Calculated properties

Q: What does LDA on r2SCAN+rVV10 geometries give for a metal-ferroelectric-metal stack of (111)-oriented Pca2_1 Hf0.5Zr0.5O2 and Ir(111) electrodes at zero bias (6 cation planes thick, ordered alloy, fcc Ir strained to fit the film, abrupt single-domain model, polarization counted from cubic fluorite, with 1/2 N added for each outermost cation at its top interface, at the bottom electrode) (remark: the same calculation in r2SCAN+rVV10 missed its lab check; includes any change in the interface's bonding)?
A: The change in electron barrier height on polarisation reversal (pointing away from the electrode minus towards it) is -0.15 eV.

Q: What does LDA on r2SCAN+rVV10 geometries give for a zero-bias MIM junction of FE Hf0.5Zr0.5O2(001) (Pca2_1) with Mo(110) on both sides (8 cation planes thick, ordered alloy, bcc Mo strained to fit the film, abrupt single-domain model, polarization counted from cubic fluorite, with 1/6 O removed for each outermost cation at its top interface, at the top electrode) (remark: the same calculation in r2SCAN+rVV10 missed its lab check; includes any change in the interface's bonding)?
A: The change in electron barrier height on polarisation reversal (pointing away from the electrode minus towards it) is 0.00 eV.

Q: What does TASK on r2SCAN+rVV10 geometries give for a zero-bias MIM junction of FE ZrO2(111) (Pca2_1) with Ru(0001) on both sides (6 cation planes thick, hcp Ru strained to fit the film, abrupt single-domain model, polarization counted from cubic fluorite, with 1/2 O added for each outermost cation at its top interface, at the bottom electrode) (remark: the same calculation in r2SCAN+rVV10 missed its lab check; includes any change in the interface's bonding)?
A: The change in electron barrier height on polarisation reversal (pointing away from the electrode minus towards it) is -0.22 eV.

Task: estimate the PBEsol on r2SCAN+rVV10 geometries result for a metal-ferroelectric-metal stack of (111)-oriented Pca2_1 Hf0.5Zr0.5O2 and Pt(111) electrodes at zero bias (6 cation planes thick, ordered alloy, fcc Pt strained to fit the film, abrupt single-domain model, polarization counted from cubic fluorite, with 1/2 H added for each outermost cation at its top interface, at the bottom electrode) (remark: the same calculation in r2SCAN+rVV10 missed its lab check; an electrode reconstructed; includes any change in the interface's bonding).
Answer: change in electron barrier height on polarisation reversal (pointing away from the electrode minus towards it) 0.05 eV